Calculated properties

reaction Si2Cl6* → 2 SiCl3* on Ni-terminated δ-Ni2Si(100) (axes b < a < c) precovered with 13.4 Si per nm², lateral cell area: 1.05 nm² by optB88-vdW//rev-vdW-DF2 (remark: the same calculation in rev-vdW-DF2 missed its lab check on clean surfaces' barriers; the surface itself rearranges; a lower path, on which other bonds change too, may exist; only an estimate, as no saddle converged) => reverse activation barrier from the separately adsorbed products 2.33 eV
SiHCl3* → SiCl3* + H* on Si-terminated C54-TiSi2(111) with preadsorbed CH3 at 8.8 nm⁻², lateral cell area: 1.36 nm² by harmonic transition-state theory on RPBE//rev-vdW-DF2 (remark: the barrier may be too high, as the path starts above the reactants' lowest state; the surface itself rearranges; the layer rearranges into a higher form than its reference, and a lower one may exist; may include a further rebuilding of the surface; a lower path, on which other bonds change too, may exist; the barrier may be too low, as DFT didn't follow the whole path; may be too fast, as any rise to the separated fragments isn't counted) => log10 of the reaction probability per collision from the gas (300 °C, if the layer doesn't block it) -22.3
thermal ALD of RhAl on Al/Rh-terminated RhAl(110) from Rh(acac)(CO)2, then Al(CH3)3, doses: 10 Pa for 2 s then 100 Pa for 10 s, with 5 s purges, acac: acetylacetonate by a mean-field microkinetic model on r2SCAN+rVV10//rev-vdW-DF2 (worse than guessing on published processes) (remark: this model missed its lab check; the model has no sink for the precursor's carbon, so any that stays limits growth; saturation is unsure, as dense layers rebuild the surface; no growth of RhAl, with solid C favoured; that may be false, as this functional puts deposition too far uphill; the cycles swing, perhaps falsely, and their mean is taken) => net Al growth per cycle (400 °C) 0.26 atoms/nm²
Ir(EtCp)(cod) adsorbed on Ir(100), cod: 1,5-cyclooctadiene by detailed balance with unit sticking on optB88-vdW//rev-vdW-DF2 (remark: the same calculation in rev-vdW-DF2 missed its lab check on binding energies) => log10 of the desorption rate constant in s⁻¹ (200 °C) -1.1, log10 of the desorption rate constant in s⁻¹ (300 °C) 2.2, log10 of the desorption rate constant in s⁻¹ (400 °C) 4.5
Ag2Ca (Imma) by LAK (remark: not checked against measurements) => ballistic conductance per area (across the (111) plane) 0.531 ×10¹⁵ S/m², ballistic conductance per area (mean over all planes) 0.495 ×10¹⁵ S/m²
the reaction N2H4* → 2 NH2* on Mo(110) precovered with 3.6 PF3 per nm², 1.12 nm² cell by optB88-vdW//rev-vdW-DF2 (remark: not checked against measurements) => reaction energy (each species adsorbed separately) -2.39 eV
Si0.5Ge0.5(100)-(2×1), with one Cl on each dimer atom, etch step (*Ge)GeCl3 + *Si-Cl → *Ge-*Si + GeCl4(g), where the two that stay were already bonded before the step (GeCl4 leaving, with a neighbour's Cl; once the site has reacted with 2 HCl), at the Ge that starts bonded to Cl at 2.15, Cl at 2.15, Cl at 2.16 and Ge at 2.49 Å, whose 2.49 Å bond breaks, 1.22 nm² cell by transition-state theory on rev-vdW-DF2//r2SCAN+rVV10 (remark: r2SCAN+rVV10 missed its lab check on barriers; includes the strain of a crowded layer; one random arrangement of the alloy; the products lie above the transition state) => log10 of the rate constant of crossing the barrier in s⁻¹ (25 °C) -7.4, log10 of the rate constant of crossing the barrier in s⁻¹ (250 °C) 1.9, log10 of the rate constant of crossing the barrier in s⁻¹ (600 °C) 6.8
MoP (P-6m2), Sn migration by the vacancy mechanism, on Mo's site, paired with a vacancy of Mo by r2SCAN (remark: not checked against measurements; a structure wasn't relaxed in its final electronic state) => solute-vacancy binding energy (positive if they attract) 0.51 eV
InAl3As4 (P-43m), Rh on In's site, an ordered alloy by r2SCAN with HSE06 band edges (remark: less sure for a partly filled d or f shell) => transition level above valence band (+1/0) 0.73 eV, transition level below conduction band (+1/0) 1.42 eV, transition level above valence band (0/-1) 1.04 eV, transition level below conduction band (0/-1) 1.11 eV
H3O⁺-assisted cleavage of the Si–Ge bond by HF in water for the SiH2(GeH3)-GeH3 cluster model of SiGe, associative mechanism, 3 additional explicit waters, preformed etchant complex at 1 mol/L by ωB97M-V/SMD//B3LYP-D4 (remark: this method missed its lab check; no saddle was found, so a constrained structure stands in for it) => electronic energy of the first transition state relative to the separated reactants (Si-F forms and H transfer) 40.9 kJ/mol, electronic energy of the second transition state relative to the separated reactants (Si-Ge breaks) 72.2 kJ/mol
first-order saddle point along the gas-phase oxidative-addition pathway from Pt(PF3)3 + HI to PtHI(PF3)3, on the singlet surface by ωB97X-D3(BJ) => magnitude of the imaginary frequency 413 cm-1, total Hirshfeld charge on the first reactant's atoms -0.08 e
In-Ga-Zn oxide (amorphous, 4:2:3 metal atomic ratio), O atom (of a hydroxyl; neighbours Ga at 2.11 Å (which has 6 O), In at 2.18 Å (6 O), In at 2.51 Å (6 O); H at 1.008 Å; 1.01 Å from the defect) at interstitial H (charge +1; as a hydroxyl; nearest metals Ga at 2.5 Å, In at 2.5 Å, In at 2.6 Å, Ga at 2.7 Å and In at 2.8 Å), broadening width 1 eV, energies corrected to reproduce the experimental peak in ZnO by LAK with a full core hole on r2SCAN geometries (remark: not checked against measurements; a learned potential made the glass) => peak cross-section of the O K-edge absorption (the only peak) 1.47 Mb